1. Y3Pt2AuIn3 in P-62m: HSEsol density of states N(E) averaged over approximately E_F ± 0.2 eV 0.362 states/eV per atom
2. cadmium silicon arsenide in Fdd2: GGA-PBEsol unit-cell edge length a 8.322 Å, lattice parameter b 8.322 Å, unit cell dimension c 10.98 Å, crystallographic density D_x 5.074 g/cm^3, mean nearest-neighbour (NN) spacing 2.434 Å; vs observed: CdSiAs2 (chalcopyrite, I-42d): density 5.12 g/cm³ (298 K, X-ray)
3. MgV2O5 in Cmcm: GGA-PBEsol power reflection coefficient at 589 nm 14.77 %, index of refraction at 589 nm 2.247, absorption index k at 589 nm 0.051, index of refraction at 193 nm 2.081, absorption index k at 193 nm 1.415
4. Fe2Co2Si in R-3m, lattice parameters set to Fe2Co2Al values: LDA net spin moment 1.3 Bohr magnetons per atom
5. CaSn2S3 in P-3m1: LDA electron effective mass m* 0.20 m_e
6. Au5In in R32: PET-OMat-S (machine-learned potential) lowest optical phonon frequency at Γ (imaginary shown as negative) 46.13 cm^-1
7. Pt2NiCu9 in Cmmm, (001) plane strained biaxially by +4.5%: HSE calculated energy band gap 0.0 eV
8. Ni3AuSn2 in P6/mmm, P6/mmm-ordered, unlike-pair fraction 67%: GGA-PBEsol density of states N(E) averaged over approximately E_F ± 0.4 eV 0.683 states/eV per atom
9. Ca2Ir2Al in Immm: MACE-MPA-0 (machine-learned potential) (remark: without LO-TO splitting) ω_max(Γ) 319 cm^-1
10. CoAg in R-3m, (0001) plane strained biaxially by +1.6%: HSE calculated energy band gap 0.0 eV
11. tetragonal bismuth ferrite, ε_[110] = -1.2%, uniaxial: B3PW91 largest single-site spin moment (m_max) 4.024 μ_B; vs observed: unstrained BiFeO3 (R3c): ordered moment 3.8 μB (for Fe, approximate)
12. WCo4Ti5 in P4/mmm: GGA-PBEsol density of states N(E) averaged over approximately E_F ± 0.2 eV 1.040 states/eV per atom